Calculated properties

| Formula | Symmetry | Case | Functional | Remark | Result | expt. |
|---|---|---|---|---|---|---|
| Ba1 Li2 O4 Sn1 | I-42m, tetragonal | - | rigid-ion Morse (force field) | - | atomic volume 14 Å^3/atom | - |
| TaV5Rh2 | P-4m2 | +2% biaxial strain in the (001) plane | SCAN | - | strain energy E<sub>s</sub> 18.61 meV per atom; half-trace of the in-plane stress tensor (compression negative) 11.17 GPa | - |
| As2 Ni5 Sn1 | Immm, orthorhombic | - | optB86b-vdW | - | mean density of states in a window of roughly ±0.2 eV centred on E<sub>F</sub> 0.675 states/eV per atom | - |
| GeHfO4 | Amm2 | - | HSE06 hybrid DFT | - | theoretical energy gap 6.1 eV | - |
| Ag1 O2 Pt1 | P2/m, monoclinic | - | PBE0 | - | theoretical smallest valence-to-conduction band gap at the same k-point 2.676 eV | - |
| La2 Ni3 Sb4 Zn1 | P-4m2, tetragonal | +1% uniaxial strain along [110], other dimensions held | DFT (PBEsol) | doubtful: the average over energy may be far from the value at the Fermi level itself, and can even change the other way | mean density of states in a window of roughly ±0.2 eV centred on E<sub>F</sub> 0.402 states/eV per atom | - |
| ZnO | R3m | -3% biaxial strain in the (10-10) plane, other dimensions held | DFT (PBEsol) | - | theoretical smallest valence-to-conduction band gap at the same k-point 0.683 eV | unstrained ZnO (P63mc): band gap 3.2 eV (bulk) |
| As1 H1 Na1 Sc1 | P6<sub>3</sub>mc, hexagonal | - | DFT-LDA | - | theoretical smallest valence-to-conduction band gap at the same k-point 0.958 eV | - |